DFT results

r2SCAN meta-GGA predicts that BaAl3O(BO3)3 (space group P213) has a V/N of 14.6 Å^3/atom.